Relaxed structures from a DFT study of Ag on Ge's site at the 30° Shockley partial in Ge (Fd-3m)

They can include metastable forms and reference structures, such as a clean host or a free molecule. Learned potentials proposed many of the starting structures, and made any amorphous part.

The defect in the dipole's cell (AgGe575, charge +1), relaxed in r2SCAN:
576
Lattice="21.4749 -19.7064 0.976 20.3655 19.7064 -0.8394 0 0 16.0607" pbc="T T T"
Ge 12.513 9.419 -0.331
Ge 28.769 10.25 -0.284
Ge 17.223 6.143 -0.161
Ge 26.49 6.965 -0.181
Ge 19.523 9.416 -0.152
Ge 26.467 9.415 -0.197
Ge 14.849 10.238 -0.221
Ge 14.874 12.713 -0.204
Ge 17.278 3.684 -0.088
Ge 24.244 3.683 -0.065
Ge 24.186 6.139 -0.129
Ge 19.545 6.956 -0.131
Ge 21.843 10.232 -0.148
Ge 21.851 12.692 -0.123
Ge 17.214 13.519 -0.138
Ge 24.166 13.513 -0.15
Ge 17.276 15.983 -0.064
Ge 24.204 15.97 -0.085
Ge 21.941 2.859 -0.042
Ge 19.615 16.809 -0.039
Ge 19.753 -0.417 0.094
Ge 15.202 0.403 0.079
Ge 22.056 0.403 0.077
Ge 19.893 -2.873 0.2
Ge 12.937 -0.431 0.155
Ge 12.971 -2.903 0.288
Ge 26.886 -2.873 0.291
Ge 29.325 -6.958 0.441
Ge 10.746 -6.304 0.457
Ge 31.66 -6.111 0.548
Ge 10.74 -3.895 0.456
Ge 31.662 -3.619 0.499
Ge 8.408 -7.023 0.578
Ge 6.14 -2.895 0.694
Ge 34.027 -2.835 0.863
Ge 6.207 -0.41 0.869
Ge 3.952 0.429 0.962
Ge 41.266 -0.422 1.076
Ge 38.967 0.419 1.122
Ge 4.232 2.887 1.196
Ge 34.222 -0.374 1.292
Ge 6.601 3.686 1.279
Ge 6.647 6.154 1.37
Ge 34.551 3.764 1.481
Ge 34.579 6.205 1.534
Ge 8.995 6.936 1.584
Ge 11.345 10.261 1.649
Ge 32.242 3.009 1.719
Ge 29.942 7.026 1.687
Ge 29.936 9.464 1.7
Ge 9.601 -0.655 1.792
Ge 11.435 2.809 1.755
Ge 13.755 3.667 1.837
Ge 13.711 6.134 1.751
Ge 27.654 6.166 1.823
Ge 16.039 6.957 1.828
Ge 16.027 9.423 1.801
Ge 18.356 10.236 1.85
Ge 25.309 10.229 1.82
Ge 25.31 12.679 1.839
Ge 18.457 2.861 1.945
Ge 27.692 3.712 1.892
Ge 20.711 6.136 1.887
Ge 23.023 6.954 1.878
Ge 22.999 9.409 1.858
Ge 18.372 12.7 1.874
Ge 20.699 13.518 1.891
Ge 23.074 16.807 1.944
Ge 25.405 2.868 1.952
Ge 20.77 3.678 1.954
Ge 20.752 15.978 1.961
Ge 16.291 -0.42 2.139
Ge 23.229 -0.42 2.095
Ge 30.062 -0.396 2.09
Ge 11.75 0.381 2.135
Ge 18.592 0.406 2.102
Ge 25.518 0.411 2.075
Ge 18.754 -16.82 2.177
Ge 21.08 -15.99 2.158
Ge 21.134 -13.53 2.242
Ge 21.068 -3.693 2.22
Ge 16.424 -2.878 2.231
Ge 23.38 -2.874 2.231
Ge 16.522 -12.691 2.298
Ge 23.461 -12.712 2.262
Ge 16.524 -10.239 2.331
Ge 23.478 -10.25 2.299
Ge 18.835 -9.422 2.293
Ge 18.812 -6.967 2.284
Ge 25.796 -6.973 2.334
Ge 14.174 -6.168 2.348
Ge 21.125 -6.15 2.276
Ge 14.13 -3.711 2.293
Ge 28.082 -3.686 2.343
Ge 25.807 -9.437 2.35
Ge 28.124 -6.152 2.419
Ge 9.581 -3.012 2.431
Ge 30.402 -2.827 2.429
Ge 32.217 0.648 2.356
Ge 30.491 -10.284 2.518
Ge 11.893 -9.463 2.454
Ge 11.881 -7.021 2.477
Ge 32.842 -6.96 2.585
Ge 7.252 -6.217 2.605
Ge 7.275 -3.778 2.647
Ge 35.189 -6.166 2.772
Ge 35.238 -3.696 2.849
Ge 7.579 0.374 2.795
Ge 37.605 -2.897 2.928
Ge 2.828 -0.425 2.954
Ge 0.542 0.419 3.003
Ge 37.883 -0.437 3.136
Ge 35.625 0.406 3.208
Ge 7.8 2.823 3.269
Ge 35.696 2.888 3.43
Ge 10.175 6.078 3.628
Ge 33.426 7.013 3.562
Ge 10.171 3.58 3.687
Ge 31.096 3.889 3.7
Ge 31.088 6.297 3.695
Ge 12.509 6.934 3.731
Ge 12.514 9.419 3.685
Ge 28.78 10.249 3.735
Ge 26.495 6.975 3.837
Ge 26.472 9.425 3.819
Ge 14.851 10.235 3.796
Ge 14.876 12.707 3.816
Ge 14.95 2.853 3.89
Ge 28.866 2.896 3.888
Ge 17.272 3.678 3.931
Ge 17.216 6.14 3.856
Ge 24.192 6.142 3.888
Ge 19.539 6.955 3.885
Ge 19.522 9.415 3.862
Ge 21.842 10.235 3.867
Ge 21.856 12.695 3.889
Ge 17.214 13.515 3.885
Ge 24.175 13.515 3.863
Ge 24.224 15.975 3.924
Ge 21.945 2.862 3.976
Ge 24.245 3.686 3.955
Ge 17.272 15.977 3.96
Ge 19.609 16.807 3.983
Ge 19.788 -0.415 4.107
Ge 26.638 -0.413 4.12
Ge 15.079 0.4 4.129
Ge 22.082 0.407 4.097
Ge 28.902 0.424 4.069
Ge 22.218 -16.818 4.158
Ge 17.631 -15.979 4.21
Ge 24.558 -15.988 4.187
Ge 17.596 -3.696 4.239
Ge 19.899 -2.871 4.217
Ge 12.77 -0.455 4.234
Ge 17.67 -13.522 4.286
Ge 24.618 -13.527 4.273
Ge 19.985 -12.702 4.26
Ge 26.958 -12.717 4.343
Ge 19.994 -10.243 4.297
Ge 15.367 -9.423 4.348
Ge 22.313 -9.427 4.303
Ge 15.346 -6.972 4.343
Ge 22.293 -6.968 4.293
Ge 17.652 -6.151 4.292
Ge 24.615 -6.155 4.325
Ge 24.561 -3.697 4.262
Ge 12.973 -2.904 4.31
Ge 26.875 -2.863 4.309
Ge 13.067 -10.262 4.43
Ge 26.985 -10.247 4.372
Ge 29.324 -9.435 4.496
Ge 29.334 -6.951 4.451
Ge 10.7 -6.174 4.482
Ge 10.684 -3.71 4.489
Ge 31.687 -3.603 4.494
Ge 8.402 -7.012 4.598
Ge 31.673 -6.098 4.55
Ge 6.184 -2.926 4.7
Ge 6.398 -0.458 4.814
Ge 34.08 -2.858 4.856
Ge 4.095 0.408 4.924
Ge 32.313 0.642 4.931
Ge 41.244 -0.428 5.138
Ge 34.459 -0.421 5.197
Ge 38.968 0.419 5.193
Ge 4.253 2.876 5.199
Ge 6.614 3.677 5.274
Ge 6.656 6.148 5.374
Ge 34.588 3.78 5.46
Ge 34.593 6.217 5.54
Ge 32.295 2.996 5.6
Ge 9.001 6.936 5.593
Ge 29.946 7.031 5.736
Ge 29.938 9.465 5.734
Ge 11.344 10.269 5.662
Ge 11.403 2.791 5.785
Ge 13.699 6.123 5.771
Ge 27.658 6.163 5.837
Ge 16.031 6.948 5.847
Ge 16.025 9.415 5.817
Ge 25.307 10.228 5.838
Ge 13.736 3.65 5.858
Ge 27.703 3.708 5.891
Ge 20.712 6.139 5.902
Ge 23.024 6.956 5.893
Ge 22.997 9.41 5.873
Ge 18.356 10.229 5.866
Ge 18.378 12.691 5.888
Ge 25.303 12.677 5.862
Ge 20.704 13.515 5.905
Ge 30.284 -0.355 5.98
Ge 18.462 2.864 5.961
Ge 25.414 2.867 5.969
Ge 20.772 3.682 5.97
Ge 20.762 15.975 5.972
Ge 23.087 16.808 5.952
Ge 16.327 -0.421 6.111
Ge 23.232 -0.417 6.135
Ge 18.617 0.409 6.093
Ge 25.524 0.412 6.125
Ge 18.76 -16.814 6.198
Ge 21.082 -15.981 6.182
Ge 21.07 -3.69 6.238
Ge 16.429 -2.877 6.238
Ge 23.382 -2.872 6.25
Ge 21.135 -13.522 6.261
Ge 16.533 -12.681 6.308
Ge 23.461 -12.701 6.28
Ge 16.529 -10.232 6.345
Ge 23.483 -10.239 6.315
Ge 18.84 -9.417 6.31
Ge 18.814 -6.963 6.303
Ge 25.809 -6.958 6.347
Ge 21.126 -6.146 6.294
Ge 14.137 -3.713 6.315
Ge 28.11 -3.66 6.348
Ge 11.575 0.355 6.258
Ge 11.896 -9.462 6.442
Ge 25.814 -9.425 6.367
Ge 11.887 -7.025 6.441
Ge 14.179 -6.167 6.355
Ge 28.142 -6.133 6.427
Ge 30.443 -2.797 6.42
Ge 30.493 -10.283 6.531
Ge 32.838 -6.95 6.6
Ge 7.244 -6.221 6.632
Ge 9.548 -3.001 6.579
Ge 7.252 -3.784 6.699
Ge 35.187 -6.169 6.792
Ge 35.239 -3.703 6.871
Ge 2.904 -0.425 6.92
Ge 7.39 0.412 6.919
Ge 37.597 -2.89 6.95
Ge 0.621 0.419 6.982
Ge 37.796 -0.42 7.182
Ge 9.528 -0.648 7.253
Ge 35.516 0.453 7.254
Ge 7.763 2.845 7.303
Ge 35.671 2.92 7.448
Ge 10.165 6.084 7.646
Ge 33.435 7.015 7.573
Ge 10.152 3.589 7.709
Ge 31.156 3.729 7.677
Ge 31.136 6.183 7.689
Ge 12.503 6.937 7.747
Ge 12.511 9.423 7.699
Ge 26.47 9.414 7.833
Ge 14.851 10.232 7.813
Ge 28.77 10.252 7.752
Ge 14.879 12.703 7.829
Ge 14.963 2.853 7.902
Ge 28.879 2.898 7.89
Ge 17.277 3.686 7.945
Ge 17.222 6.145 7.872
Ge 24.189 6.139 7.903
Ge 19.543 6.959 7.902
Ge 26.493 6.964 7.85
Ge 19.522 9.418 7.88
Ge 21.842 10.234 7.885
Ge 21.85 12.693 7.909
Ge 17.219 13.513 7.895
Ge 24.165 13.514 7.883
Ge 24.203 15.972 7.947
Ge 29.108 0.453 8.019
Ge 21.946 2.86 7.991
Ge 24.248 3.684 7.968
Ge 17.284 15.974 7.968
Ge 19.623 16.808 7.994
Ge 19.761 -0.414 8.136
Ge 26.794 -0.404 8.099
Ge 15.198 0.404 8.111
Ge 22.065 0.406 8.125
Ge 22.235 -16.816 8.167
Ge 17.624 -15.979 8.228
Ge 24.572 -15.989 8.192
Ge 19.895 -2.869 8.233
Ge 12.933 -0.431 8.187
Ge 17.667 -13.519 8.302
Ge 24.626 -13.527 8.281
Ge 19.984 -12.7 8.278
Ge 19.998 -10.241 8.312
Ge 22.318 -9.422 8.319
Ge 22.304 -6.962 8.306
Ge 17.644 -6.147 8.309
Ge 24.627 -6.145 8.338
Ge 17.591 -3.691 8.256
Ge 24.581 -3.684 8.274
Ge 12.97 -2.902 8.319
Ge 26.906 -2.859 8.321
Ge 26.966 -12.722 8.352
Ge 13.054 -10.245 8.444
Ge 26.989 -10.25 8.384
Ge 15.363 -9.425 8.364
Ge 15.337 -6.974 8.36
Ge 29.325 -9.434 8.509
Ge 29.333 -6.948 8.465
Ge 10.746 -6.303 8.488
Ge 10.74 -3.895 8.488
Ge 31.675 -3.589 8.512
Ge 8.409 -7.021 8.613
Ge 31.667 -6.088 8.567
Ge 6.139 -2.894 8.727
Ge 34.063 -2.856 8.869
Ge 6.202 -0.408 8.901
Ge 3.945 0.429 8.996
Ge 41.313 -0.428 9.117
Ge 34.381 -0.415 9.241
Ge 39.034 0.417 9.161
Ge 4.231 2.887 9.227
Ge 6.601 3.687 9.31
Ge 6.647 6.155 9.4
Ge 34.578 3.776 9.501
Ge 34.597 6.214 9.558
Ge 8.995 6.938 9.614
Ge 32.277 3.013 9.711
Ge 29.961 7.005 9.707
Ge 29.944 9.448 9.729
Ge 11.343 10.271 9.678
Ge 9.597 -0.654 9.822
Ge 11.432 2.81 9.785
Ge 13.709 6.136 9.781
Ge 27.669 6.155 9.844
Ge 16.026 9.424 9.836
Ge 25.311 10.227 9.85
Ge 13.752 3.669 9.867
Ge 27.717 3.701 9.907
Ge 20.711 6.137 9.919
Ge 16.037 6.958 9.862
Ge 23.024 6.955 9.909
Ge 23 9.41 9.889
Ge 18.355 10.237 9.883
Ge 18.372 12.699 9.909
Ge 25.31 12.678 9.871
Ge 20.698 13.517 9.926
Ge 18.458 2.863 9.977
Ge 25.428 2.866 9.975
Ge 20.771 3.68 9.984
Ge 20.751 15.977 9.997
Ge 23.073 16.807 9.978
Ge 23.291 -0.411 10.126
Ge 30.209 -0.358 10.115
Ge 18.589 0.407 10.133
Ge 25.607 0.413 10.104
Ge 18.766 -16.817 10.208
Ge 21.088 -15.986 10.192
Ge 21.079 -3.685 10.249
Ge 16.288 -0.42 10.171
Ge 11.746 0.382 10.166
Ge 32.421 0.649 10.21
Ge 21.14 -13.526 10.273
Ge 16.534 -12.68 10.328
Ge 23.466 -12.707 10.293
Ge 23.484 -10.244 10.329
Ge 18.842 -9.414 10.322
Ge 18.82 -6.96 10.312
Ge 21.133 -6.142 10.305
Ge 14.13 -3.711 10.324
Ge 16.424 -2.877 10.261
Ge 23.394 -2.867 10.259
Ge 16.532 -10.231 10.359
Ge 25.814 -9.43 10.38
Ge 25.807 -6.963 10.362
Ge 14.174 -6.167 10.377
Ge 28.137 -6.141 10.445
Ge 28.114 -3.671 10.368
Ge 30.491 -10.28 10.547
Ge 11.896 -9.463 10.483
Ge 11.882 -7.022 10.508
Ge 9.58 -3.011 10.462
Ge 30.44 -2.808 10.465
Ge 32.835 -6.945 10.615
Ge 7.252 -6.217 10.638
Ge 7.274 -3.777 10.68
Ge 35.188 -6.172 10.803
Ge 7.575 0.375 10.827
Ge 35.242 -3.704 10.873
Ge 37.612 -2.898 10.957
Ge 2.832 -0.426 10.998
Ge 0.547 0.416 11.054
Ge 37.933 -0.444 11.163
Ge 35.674 0.385 11.21
Ge 7.799 2.824 11.3
Ge 35.685 2.87 11.458
Ge 33.43 7.002 11.588
Ge 10.17 3.581 11.718
Ge 31.122 3.843 11.735
Ge 10.174 6.079 11.658
Ge 31.103 6.269 11.721
Ge 12.511 9.423 11.714
Ge 12.508 6.937 11.761
Ge 26.475 9.418 11.846
Ge 14.847 10.24 11.831
Ge 28.785 10.238 11.761
Ge 14.949 2.853 11.919
Ge 28.875 2.896 11.915
Ge 17.216 6.14 11.887
Ge 24.198 6.139 11.913
Ge 19.539 6.955 11.916
Ge 26.505 6.966 11.86
Ge 19.522 9.416 11.893
Ge 21.842 10.234 11.898
Ge 14.869 12.715 11.853
Ge 21.857 12.695 11.921
Ge 17.209 13.518 11.919
Ge 24.175 13.515 11.894
Ge 21.953 2.862 12.002
Ge 17.271 3.678 11.961
Ge 24.257 3.682 11.977
Ge 17.263 15.98 11.997
Ge 24.224 15.975 11.956
Ge 19.601 16.806 12.018
Ge 19.798 -0.414 12.129
Ge 22.099 0.407 12.111
Ge 22.219 -16.818 12.192
Ge 17.621 -15.986 12.24
Ge 24.559 -15.989 12.22
Ge 19.901 -2.871 12.243
Ge 26.746 -0.409 12.163
Ge 15.075 0.399 12.157
Ge 29.057 0.441 12.163
Ge 17.67 -13.526 12.316
Ge 24.619 -13.527 12.304
Ge 19.986 -12.703 12.291
Ge 19.995 -10.242 12.326
Ge 22.317 -9.425 12.333
Ge 22.3 -6.963 12.322
Ge 17.653 -6.152 12.321
Ge 17.597 -3.695 12.268
Ge 24.576 -3.686 12.289
Ge 12.972 -2.905 12.34
Ge 26.903 -2.865 12.339
Ge 12.766 -0.455 12.263
Ge 26.958 -12.718 12.374
Ge 26.984 -10.248 12.402
Ge 15.368 -9.427 12.377
Ge 15.346 -6.973 12.372
Ge 24.625 -6.149 12.354
Ge 13.067 -10.265 12.46
Ge 29.322 -9.438 12.527
Ge 29.328 -6.955 12.482
Ge 10.7 -6.176 12.512
Ge 10.683 -3.711 12.519
Ge 31.67 -3.605 12.549
Ge 8.404 -7.019 12.627
Ge 31.66 -6.1 12.591
Ge 6.183 -2.926 12.732
Ag 32.083 0.542 12.749
Ge 6.4 -0.458 12.848
Ge 34.057 -2.869 12.867
Ge 4.098 0.407 12.962
Ge 34.361 -0.412 13.105
Ge 41.228 -0.428 13.187
Ge 38.94 0.415 13.246
Ge 4.254 2.876 13.232
Ge 6.615 3.677 13.306
Ge 6.656 6.148 13.405
Ge 34.523 3.725 13.49
Ge 34.57 6.187 13.573
Ge 9.001 6.935 13.624
Ge 32.224 2.924 13.691
Ge 11.344 10.265 13.695
Ge 11.403 2.792 13.815
Ge 13.699 6.124 13.8
Ge 29.952 7.007 13.762
Ge 16.024 9.417 13.848
Ge 29.94 9.451 13.761
Ge 13.736 3.65 13.887
Ge 27.708 3.704 13.923
Ge 20.714 6.137 13.93
Ge 27.656 6.159 13.868
Ge 16.03 6.949 13.877
Ge 23.027 6.953 13.918
Ge 22.999 9.408 13.901
Ge 18.355 10.23 13.896
Ge 25.31 10.224 13.864
Ge 18.376 12.694 13.92
Ge 25.305 12.674 13.89
Ge 20.703 13.515 13.936
Ge 18.463 2.863 13.987
Ge 25.416 2.869 13.997
Ge 20.774 3.68 13.995
Ge 20.759 15.976 14.003
Ge 23.084 16.807 13.984
Ge 16.326 -0.421 14.135
Ge 23.239 -0.419 14.148
Ge 18.617 0.407 14.113
Ge 25.537 0.411 14.13
Ge 18.749 -16.816 14.23
Ge 21.075 -15.986 14.213
Ge 21.132 -13.525 14.292
Ge 16.517 -12.704 14.339
Ge 23.459 -12.705 14.311
Ge 23.48 -10.242 14.345
Ge 18.834 -9.428 14.34
Ge 18.809 -6.968 14.332
Ge 21.125 -6.152 14.323
Ge 14.135 -3.714 14.344
Ge 21.068 -3.692 14.265
Ge 16.429 -2.879 14.267
Ge 23.384 -2.876 14.275
Ge 30.317 -0.337 14.259
Ge 11.577 0.355 14.289
Ge 16.518 -10.244 14.375
Ge 25.811 -9.432 14.397
Ge 25.803 -6.963 14.379
Ge 14.179 -6.171 14.385
Ge 28.106 -3.672 14.384
Ge 11.895 -9.469 14.472
Ge 11.885 -7.028 14.471
Ge 28.137 -6.147 14.463
Ge 30.438 -2.808 14.499
Ge 30.492 -10.284 14.562
Ge 32.83 -6.955 14.633
Ge 9.549 -3.001 14.609
Ge 7.245 -6.223 14.658
Ge 7.253 -3.786 14.728
Ge 35.17 -6.152 14.823
Ge 35.213 -3.67 14.913
Ge 7.395 0.412 14.95
Ge 37.573 -2.884 14.983
Ge 2.899 -0.425 14.955
Ge 0.612 0.418 15.021
Ge 37.674 -0.408 15.201
Ge 9.531 -0.649 15.284
Ge 35.328 0.455 15.278
Ge 7.765 2.846 15.334
Ge 35.636 2.913 15.484
Ge 33.422 7 15.606
Ge 10.154 3.589 15.74
Ge 31.131 3.724 15.738
Ge 10.166 6.083 15.677
Ge 31.117 6.188 15.742
Ge 12.505 6.935 15.778
Ge 14.964 2.853 15.931
Ge 28.849 2.902 15.947
Ge 28.973 0.444 16.107
Ge 22.232 -16.817 16.198
Ge 24.57 -15.99 16.223
Ge 26.693 -0.421 16.154
Ge 17.602 -15.991 16.258
Ge 17.656 -13.53 16.333
Ge 24.624 -13.529 16.312
Ge 19.976 -12.709 16.308
Ge 19.991 -10.248 16.343
Ge 22.312 -9.43 16.35
Ge 22.295 -6.97 16.338
Ge 17.641 -6.153 16.339
Ge 17.588 -3.694 16.285
Ge 24.563 -3.696 16.305
Ge 26.964 -12.727 16.383
Ge 26.984 -10.254 16.416
Ge 15.359 -9.434 16.395
Ge 15.333 -6.978 16.39
Ge 24.618 -6.156 16.37
Ge 13.048 -10.251 16.475
Ge 29.321 -9.442 16.541
